DFT results

Calculations on ScMg2Zn (Cmcm) with r2SCAN yield a hyperbolic bandwidth of 0.00 eV and a mean ε2 over 800–2500 nm (interband only, no Drude term) of 34.

With r2SCAN, we obtain for InRu₂Sc₂ (Immm) a hyperbolic bandwidth of 0.00 eV and a mean ε2 over 800–2500 nm (interband only, no Drude term) of 31.

With r²SCAN+rVV10, we obtain for La₆As₃P₂S (C2/m) a hyperbolic bandwidth of 0.00 eV and a mean ε2 over 800–2500 nm (interband only, no Drude term) of 1.1.

With r2SCAN, we obtain for La2Al3Si (Pmm2) a hyperbolic bandwidth of 0.00 eV and a mean ε2 over 800–2500 nm (interband only, no Drude term) of 21.